1. pristine Cu(111), surface Cu atom (bonded to 9 Cu, and to S of the adsorbate; 0.1 Å above the adsorbate-free surface's top heavy atom) beside intact adsorbed H2S, adsorbed at a surface density of 1.14 × 10¹⁴ per cm²: r2SCAN+rVV10 minimum bond distance r$_{min}$(Cu–Cu) 2.54 Å, longest Cu–Cu bond 2.58 Å, Cu–S bond length to the adsorbate 2.36 Å